the gas-phase dissociative electron attachment e⁻ + SnCpMe3 → SnMe3⁻ + Cp; PBE0-D3(BJ)//ωB97X-D3(BJ) (remark: not checked against measurements); thermochemical threshold energy at 0 K: 0.92 eV
gas-phase dissociative ionization e⁻ + C4F10 → n-C3F7⁺ + CF3 + 2 e⁻, parent molecule: decafluorobutane; ωB97M-V//ωB97X-D3(BJ); thermochemical threshold energy at 0 K: 12.97 eV